Computed values

We ran r2SCAN on the GaAs–a-Al0.8Y0.2O1.5 interface (remark: a learned potential made the glass; this method failed its lab check) and found that its insulator density is 3.554 g/cm^3 and its high-frequency dielectric constant of the insulator is 2.969.
We ran r²SCAN+rVV10 on Sb(0001) on a wurtzite-type BeO(10−10) substrate and found that its equilibrium interface separation deq is 3.10 Å.
We ran r2SCAN on intermetallic YPt3Ga2 (space group P6/mmm) and found that its Vzz(Pt) is 8.05 ×10²¹ V/m² and its EFG asymmetry parameter η at the Pt site is 0.59.
When indium aluminum nitride (InAl3N4) (space group Cm) is calculated with r2SCAN (remark: signs depend on the cell's orientation), the nonlinear optical coefficient d32 is 1.70 pm/V, the nonlinear optical coefficient d13 is -1.52 pm/V, the nonlinear optical coefficient d11 is -0.86 pm/V, the nonlinear optical coefficient d12 is -0.37 pm/V, the nonlinear optical coefficient d31 is -0.19 pm/V and the nonlinear optical coefficient d33 is -0.08 pm/V.
When intermetallic Cu2Au2Sn (space group P4/mbm) is calculated with r2SCAN, the magnitude of CQ(Au) is 135 MHz and the highest zero-field quadrupole resonance frequency of the Au nuclei is 74.4 MHz.
We ran r²SCAN+rVV10 and r²SCAN on Cu2InAlTe4 (space group I-4) and found that its hole polaron effective mass is 0.51 m_e.
We ran r²SCAN shifted to the HSE06 gap on calcium lanthanum tantalum nitride (CaLa2Ta2N6) (space group I4/mmm) and found that its photon energy hν at the 10 per micron onset of direct absorption is 2.57 eV.
We ran r2SCAN on Ba2La(CO3)3F (space group P21/m) (at 300 K) and found that its frequency ω at which the normalized cumulative κL of 100 nm grains reaches 90% is 138 cm⁻¹.
We ran r2SCAN on sodium vanadium technetium sulfide (NaVTcS3) (space group P-1) and found that its Néel temperature TN is 155 K and its MFA critical temperature Tc is 663 K.
We ran HSE06 + spin-orbit coupling on valence-band holes in bismuth scandium sulfide (BiScS3) (space group R3c) and found that its (S²σ/τ)_max at T = 300 K is 14 ×10¹⁰ W/(m K² s), its (S²σ/τ)_max at T = 600 K is 29 ×10¹⁰ W/(m K² s) and its (S²σ/τ)_max at T = 900 K is 45 ×10¹⁰ W/(m K² s).
When Sr2Ir2O7 (space group Fd-3m) is calculated with r2SCAN, the Vzz(Ir) is -19.8 ×10²¹ V/m² and the EFG asymmetry parameter η at the Ir site is 0.00.
We ran r²SCAN + spin-orbit coupling on valence-band holes in barium magnesium tin antimonide (BaMgSnSb2) (space group Cmc21) (remark: The undoped crystal's own electrons and holes change the coefficient by 10 μV/K or more up to 10²¹ per cm³ at 300 K, up to 10²¹ at 600 K and up to 10²¹ at 900 K, and the second set's often at heavier doping and lower temperature too. Those values, of which some even have their sign reversed, hang on the overlap, and on giving electrons and holes the same relaxation time. r2SCAN can close a real gap. HSE06 gives these bands no gap) and found that its Seebeck coefficient α for a doping density of 1e+21/cm³ at 300 K is 9 μV K⁻¹.
When intermetallic La5Cu (space group C2/m) is calculated with r2SCAN, the Vzz(Cu) is -2.63 ×10²¹ V/m², the EFG asymmetry parameter η at the Cu site is 0.10, the magnitude of CQ(Cu) is 14.0 MHz and the highest zero-field quadrupole resonance frequency of the Cu nuclei is 7.00 MHz.
When NaP15 (space group P-1) is calculated with HSE06 + spin-orbit coupling, the intrinsic Seebeck coefficient at 900 K with DOS scattering is -878 μV K⁻¹.
When Pd8AuSb2 (space group C2/m) is calculated with r2SCAN, the Vzz(Au) is -6.98 ×10²¹ V/m², the EFG asymmetry parameter η at the Au site is 0.21, the magnitude of CQ(Au) is 92.4 MHz and the highest zero-field quadrupole resonance frequency of the Au nuclei is 46.5 MHz.
When Au2Ga2Se3S (space group C2) is calculated with r2SCAN, the u_rms(Se) along a at 298 K is 0.126 Å, the rms displacement of Se along the b axis at 298 K is 0.107 Å, the u_rms,∥c(Se, 298 K) is 0.122 Å, the u_rms(S) along a at 298 K is 0.106 Å, the rms displacement of S along the b axis at 298 K is 0.109 Å and the u_rms,∥c(S, 298 K) is 0.133 Å.
We ran r2SCAN on Ag2As2O7 (space group Fd-3m) and found that its phonon entropy Sph(50 K) is 11 J/(mol K).
When the 193Ir Mössbauer spectrum of RhIrGa2 (space group P4/mmm) is calculated with r2SCAN, the iridium quadrupole splitting Δ is 0.10 mm/s, the Vzz(Ir) is 0.68 ×10²¹ V/m² and the EFG asymmetry parameter η at the Ir site is 0.00.
When manganese phosphide (Mn3P4) (space group C2/m) is calculated with r²SCAN + spin-orbit coupling, the magnetocrystalline anisotropy constant is 0.37 MJ/m³ and the E_MCA is 0.073 meV per magnetic atom.
When Cs2AuBrF8 (space group Immm) is calculated with r2SCAN, the Vzz(Au) is -14.9 ×10²¹ V/m² and the EFG asymmetry parameter η at the Au site is 0.32.
When a W substitutional on Ta (WTa) in weberite-type Y3TaO7 (space group C2221) (in the growth that favours it most) is calculated with r²SCAN with HSE06 band edges (remark: further charges may be stable), the defect formation energy of the +1 charge state for EF at the valence band edge is -2.87 eV, the defect formation energy of the 0 charge state for EF at the valence band edge is 0.64 eV, the defect formation energy of the -1 charge state for EF at the valence band edge is 4.81 eV, the defect formation energy of the -2 charge state for EF at the valence band edge is 8.85 eV and the defect formation energy of the -3 charge state for EF at the valence band edge is 13.18 eV.
When intermetallic PrPt2 (space group Fd-3m) is calculated with HSE06, the intrinsic σ/τ at 300 K is 250 ×10¹⁸ per Ω m s, the intrinsic σ/τ at 600 K is 260 ×10¹⁸ per Ω m s and the intrinsic σ/τ at 900 K is 270 ×10¹⁸ per Ω m s.
We ran r2SCAN on intermetallic Ti5IrZn2 (space group I4/mmm) and found that its Vzz(Ir) is 16.3 ×10²¹ V/m², its EFG asymmetry parameter η at the Ir site is 0.01, its magnitude of CQ(Ir) is 322 MHz and its highest zero-field quadrupole resonance frequency of the Ir nuclei is 161 MHz.
We ran HSE06 + spin-orbit coupling on barium aluminum silicide (BaAl2Si2) (space group Pnma) and found that its Seebeck coefficient S of the undoped material at 300 K is 7 μV K⁻¹.
We ran r2SCAN on Ba3(AsO4)2 (space group R-3m) and found that its mean linear CTE at 300 K is 15.2 ×10⁻⁶ K⁻¹, its coefficient of thermal expansion at 300 K in the full quasiharmonic approximation is 16.9 ×10⁻⁶ K⁻¹, its Gruneisen constant at 300 K is 1.66, its rate of pressure rise with temperature at constant volume at 300 K is 3.4 MPa/K and its zero-point volume expansion is 0.65 % of volume.
We ran r²SCAN + spin-orbit coupling on yttrium manganese iron phosphide (YMnFeP2) (space group I-4m2) and found that its orbital magnetic moment of manganese with spins along [110] is 0.023 Bohr magnetons, its orbital magnetic moment of iron with spins along [110] is 0.049 Bohr magnetons, its local orbital moment on Mn for spin quantisation along the c axis is 0.020 Bohr magnetons and its local orbital moment on Fe for spin quantisation along the c axis is 0.046 Bohr magnetons.
We ran r²SCAN with HSE06 band edges on interstitial S in MgZn3S4 (space group P-43m) (in the growth that favours it most) and found that its defect formation energy of the +3 charge state for EF at the valence band edge is 1.56 eV.
We ran r2SCAN on Sc3Pt2Au (space group P4/mmm) and found that its Vzz(Pt) is -2.82 ×10²¹ V/m², its EFG asymmetry parameter η at the Pt site is 0.00, its Vzz(Au) is 2.24 ×10²¹ V/m², its EFG asymmetry parameter η at the Au site is 0.00, its magnitude of CQ(Au) is 29.6 MHz and its highest zero-field quadrupole resonance frequency of the Au nuclei is 14.8 MHz.
We ran HSE06 on a Mn substitutional on Cu (MnCu) in lanthanum copper selenide (LaCuSe2) (space group P21/c) (remark: further charges may be stable) and found that its charge-state transition level (+/0) referenced to the VBM is 1.53 eV and its charge-state transition level (+/0) under the CBM is 0.19 eV.
We ran r2SCAN on CrSeS (space group P21/m) and found that its spin wave stiffness D is 428 meV Å² and its exchange stiffness A is 6.9 pJ/m.
We ran r²SCAN+rVV10 on strontium gold phosphide (Sr2AuP) (space group P21/m) and found that its Vzz(Au) is 26.6 ×10²¹ V/m², its EFG asymmetry parameter η at the Au site is 0.36, its magnitude of CQ(Au) is 352 MHz and its highest zero-field quadrupole resonance frequency of the Au nuclei is 180 MHz.
We ran r²SCAN shifted to the HSE06 gap on calcium bismuth fluoride (CaBiF6) (space group R-3) and found that its ordinary refractive index at 589 nm is 1.46 and its RI at 589 nm (along c) is 1.42.